{"compound": "Na2Ba2OTe2", "space_group": "I4/mmm", "method": "r²SCAN+rVV10", "computed band gap [eV]": 1.98}
{"compound": "Hg2CoTaO6", "space_group": "R-3", "method": "r2SCAN meta-GGA", "E_f [eV per atom]": -1.47}
{"compound": "FeUO4", "space_group": "I4_1/amd", "method": "r²SCAN+U", "computed band gap [eV]": 0.93}
{"compound": "CsLiO", "space_group": "I4/mmm", "method": "r2SCAN meta-GGA", "density [g/cm³]": 3.56, "E_coh per atom [eV per atom]": 3.14}
{"compound": "ScMgIn", "space_group": "F-43m", "method": "HSE06 hybrid DFT", "computed band gap [eV]": 0.32}
{"compound": "Tl2PbBr4", "space_group": "Pbam", "method": "r²SCAN+rVV10", "density [g/cm³]": 6.24, "E_coh per atom [eV per atom]": 2.95}
{"compound": "FeVMoO7", "space_group": "P-1", "method": "r²SCAN+U", "computed smallest valence-to-conduction band separation at the same k-point [eV]": 2.74}
{"compound": "NaICl2", "space_group": "R-3m", "method": "DFT (PBE)", "total magnetic moment per atom [μB per atom]": 0.00}
{"compound": "LiCuFeF6", "space_group": "P4_2nm", "method": "r²SCAN+U", "total magnetic moment per atom [μB per atom]": 0.00}
{"compound": "KMnFeAs2", "space_group": "I-4m2", "method": "r2SCAN meta-GGA", "density [g/cm³]": 4.37, "E_coh per atom [eV per atom]": 3.41}
{"compound": "Li3Lu4AuO8", "space_group": "Pm", "method": "HSE06 hybrid DFT", "computed band gap [eV]": 4.18}
{"compound": "Er2Ir5B4", "space_group": "Fmmm", "method": "DFT (PBE)", "bulk modulus K [GPa]": 221}
{"compound": "YNiSn", "space_group": "Pnma", "method": "DFT (PBE)", "density [g/cm³]": 7.17, "energy relative to the most stable decomposition products [meV/atom]": -82, "E_coh per atom [eV per atom]": 4.73, "electronic density of states at the Fermi level N(E_F) [per eV per atom]": 0.58}
{"compound": "Ti2FeB2", "space_group": "Cmmm", "method": "r2SCAN meta-GGA", "E_f [eV per atom]": -0.73}
{"compound": "Gd2O2(CN2)", "space_group": "P-3m1", "method": "r²SCAN+rVV10", "total magnetic moment per atom [μB per atom]": 0.00}
{"compound": "Rb5Pb2Cr4O8", "space_group": "Cm", "method": "r²SCAN+rVV10", "computed band gap [eV]": 0.00}